clean (110) surface of GaAs following HBr adsorption to a coverage of 6.7 molecules/nm², removal of one surface atom as AsBr3(g), A = 1.35 nm² per surface cell
functional: rev-vdW-DF2//r2SCAN+rVV10
remark: not checked against measurements; a rebuilt layer, which a real surface needn't reach; an upper bound
energy of removal at the most favourable site found, using surface ligands where any are needed: 3.35 eV

initially bare 4H-SiC(11-20) after adsorption of 7.5 Cl per nm², removal of one surface atom as SiCl(g), A = 1.07 nm² per surface cell
functional: HSE06//r2SCAN+rVV10
remark: not checked against measurements; an upper bound
energy of removal at the most favourable site found, using surface ligands where any are needed: 3.90 eV

reconstructed hydroxylated tetragonal SrTiO3(001), SrO-terminated, with OH bridging two Sr and lattice OH, after adsorbing 6.6 HCl per nm², removal of one surface atom as SrCl2(g), A = 1.21 nm² per surface cell
functional: RPBE//r2SCAN+rVV10
remark: not checked against measurements; a rebuilt layer, which a real surface needn't reach; an upper bound
energy of removal at the most favourable site found, using surface ligands where any are needed: 3.23 eV

Ge(111) with 1 ML on-top H (one per top Ge) and 21.7 O/nm² adsorbed, removal of one surface atom as Ge(g), A = 1.25 nm² per surface cell
functional: rev-vdW-DF2//r2SCAN+rVV10
remark: not checked against measurements; a rebuilt layer, which a real surface needn't reach; an upper bound
energy of removal at the most favourable site found, using surface ligands where any are needed: 4.81 eV

initially clean NbN(100) with 10.3 nm⁻² N exchanged for O, removal of one surface atom as Nb(g), A = 0.78 nm² per surface cell
functional: rev-vdW-DF2//r2SCAN+rVV10
remark: not checked against measurements; a rebuilt layer, which a real surface needn't reach; an upper bound
energy of removal at the most favourable site found, using surface ligands where any are needed: 8.40 eV

initially bare GaN(10-10) with 4.1 N per nm² removed and 3 Br put in place of each, removal of one surface atom as GaBr3(g), A = 0.99 nm² per surface cell
functional: r2SCAN+rVV10
remark: not checked against measurements; a rebuilt layer, which a real surface needn't reach; an upper bound
energy of removal at the most favourable site found, using surface ligands where any are needed: 1.06 eV

initially bare monoclinic HfO2(-111), after adsorbing 3.1 HCl per nm², removal of one surface atom as H2O(g), 1.31 nm² cell
functional: r2SCAN+rVV10
remark: not checked against measurements; a rebuilt layer, which a real surface needn't reach; an upper bound
energy of removal at the most favourable site found, using surface ligands where any are needed: 1.42 eV

AlN(0001) surface precovered with 3/4 ML OH and 1/4 ML H2O atop Al, with 6.0 HCl per nm² then adsorbed, removal of one surface atom as AlCl3(g), A = 1.00 nm² per surface cell
functional: rev-vdW-DF2//r2SCAN+rVV10
remark: not checked against measurements; a rebuilt layer, which a real surface needn't reach; an upper bound; the polar slab has an unscreened field; the starting surface has a lower form
energy of removal at the most favourable site found, using surface ligands where any are needed: 3.11 eV